Simulation summary

Task: estimate the MACE-MPA-0 (machine-learned potential) result for ScCu₂InO₄ (P-3m1, No. 164).
Answer: elastic stiffness constant C44 15.24 GPa, Poisson's ratio (Hill) 0.366, polycrystalline longitudinal sound velocity 5.684 km/s, transverse acoustic velocity vT in polycrystalline form 2.611 km/s and θD^el 365.8 K